First-principles data

[r²SCAN+U] monoclinic Ca2LaMn4AmO12 (Pm): spontaneous magnetization = 1.04 T, degree of spin polarisation at the Fermi energy = 100 %
[r²SCAN+U] orthorhombic cesium strontium iron fluoride CsSrFeF6 (Imma): heat of formation = -3.29 eV atom⁻¹
[r²SCAN+U] orthorhombic bismuth chromium tantalum oxide BiCr2TaO8 (Cmmm): T_CW = -23 K
[DFT (r2SCAN)] rhombohedral intermetallic LaNi2Pt (R-3m): average volume per atom = 18.6 Å³/atom
[r²SCAN shifted to the HSE06 gap] rhombohedral sodium calcium neptunium oxide NaCa2NpO6 (R3): energy at which direct absorption first reaches 1 per micrometre = 3.30 eV, calculated absorption onset relative to the band gap = 0.02 eV, energy at which direct absorption first reaches 10 per micrometre = 4.34 eV, α_direct at λ = 589 nm = 0.00 per μm, photovoltaic efficiency limit of a 0.5 μm film from direct optical transitions = 1.6 %
[r²SCAN+rVV10 shifted to the HSE06 gap] Cs5H3At2 (C2/m): index of refraction along c at a wavelength of 589 nm = 1.78, refractive index n_b at 589 nm = 1.78, RI (589 nm, ⊥ bc plane) = 1.79
[DFT (r2SCAN)] tetragonal intermetallic LaNb2Al4 (I4/mmm): mean imaginary dielectric constant ε₂ due to interband transitions at wavelengths of 800 to 2500 nm = 33
[DFT (r2SCAN)] Zr3Cr2Ga6 (Pmmn): Ga 4p electron count per atom (filled states) = 2.2, Ga 4p-band center vs. E_F (occupied states) = -3.24 eV
[r²SCAN shifted to the HSE06 gap] monoclinic BaSc2Si3O10 (P21/m): energy at which direct absorption first reaches 1 per micrometre = 6.91 eV, calculated absorption onset relative to the band gap = 0.07 eV, energy at which direct absorption first reaches 10 per micrometre = 6.96 eV, α_direct at λ = 589 nm = 0.00 per μm, photovoltaic efficiency limit of a 0.5 μm film from direct optical transitions = 0.0 %
[DFT (r2SCAN)] orthorhombic intermetallic Y2RhAuGa4 (Amm2): L* (CIELAB colour) = 77, colour parameter a* = 1, yellowness (b*) = 4, colour coordinate C* (CIELAB) = 5
[r²SCAN+rVV10] trigonal Cs3Ge2Cl9 (P3m1): electron density-of-states effective mass = 1.3 m_e, CB effective density of states at room temperature = 3.7e+19 per cm³, E_CB2 − E_CB1 = 2.56 eV, m_h* = 2.2 m_e, m_dh* = 4.4 m_e, N_v at room temperature = 2.3e+20 per cm³
[r²SCAN+U] monoclinic Sr5Ca3Mn7FeO24 (Cm): average volume per atom = 10.8 Å³/atom
[DFT (r2SCAN)] monoclinic barium palladium telluride BaPd3Te2 (C2/m): interband imaginary permittivity ε″ at 3 eV = 8.7, interband imaginary permittivity ε″ at 5 eV = 6.4
[DFT (r2SCAN)] orthorhombic intermetallic BaAu3GaAl (Cmcm): Re(ε) at 633 nm = -6.7, ε_2 at 633 nm = 16
[r²SCAN+rVV10] monoclinic C12H20N2OSi (P21): electron m* (∥ a) = 13 m_e, effective mass of electrons along the crystallographic b axis = 14 m_e
[r²SCAN+U+rVV10] tetragonal Cs4MnSbCl12 (P4/mmm): absolute value of the spin moment μ_S at the Mn site (SOC included) = 3.77 Bohr magnetons
[r²SCAN+rVV10] CsLaTe2 (R-3m): Cs 5p electron count per atom (filled states) = 6.0, band center ε_5p − E_VBM of occupied Cs states = -8.22 eV, La 5d electron count per atom (filled states) = 1.8, La 4f electron count per atom (filled states) = 0.2, band center ε_4f − E_VBM of occupied La states = -0.64 eV, Te 5s electron count per atom (filled states) = 1.8
[DFT (r2SCAN)] monoclinic strontium gallium silicide Sr3Ga4Si2 (C2/m): electronic density of states at the Fermi level N(E_F) = 0.29 per eV per atom
[DFT (r2SCAN)] orthorhombic magnesium iron boride MgFe2B4 (Immm): average volume per atom = 8.5 Å³/atom
[DFT (r2SCAN)] orthorhombic intermetallic ScPd4 (Imma): average Bader volume per Sc atom = 10.1 Å3, average Bader volume per Pd atom = 17.2 Å3
[DFT (r2SCAN)] Rb3ScTa2O8 (P-3m1): V_zz(Sc) = -0.36 ×10²¹ V/m², Sc quadrupolar asymmetry parameter η_Q = 0.00, magnitude of C_Q(Sc) = 1.90 MHz, frequency of the uppermost Sc NQR line = 0.406 MHz, V_zz(Ta) = -6.79 ×10²¹ V/m², Ta quadrupolar asymmetry parameter η_Q = 0.00
[r²SCAN+rVV10 shifted to the HSE06 gap] hexagonal rubidium telluride Rb2Te2 (P-62m): refractive index n (λ → ∞) = 2.08, electronic contribution to the dielectric constant = 4.31, RI at 589 nm = 2.26, Δn(λ → ∞) = 0.617, optical anisotropy Δn (589 nm) = 0.913, energy at which direct absorption first reaches 1 per micrometre = 3.15 eV
[DFT (r2SCAN)] NiCu (P-6m2): hyperbolic bandwidth = 0.00 eV, mean imaginary dielectric constant ε₂ due to interband transitions at wavelengths of 800 to 2500 nm = 37
[DFT (r2SCAN)] orthorhombic Ti4PN2 (Cmcm): interband imaginary permittivity ε″ at 3 eV = 12, interband imaginary permittivity ε″ at 5 eV = 9.2